1. Pd₄La₂AsP₃ (space group Amm2, orthorhombic): PBE (remark: doubtful: it includes the strain energy of another functional's geometry) excess enthalpy over a mechanical mixture of I4/mmm LaPd₂As₂ and I4/mmm LaPd₂P₂ 0.669 meV per atom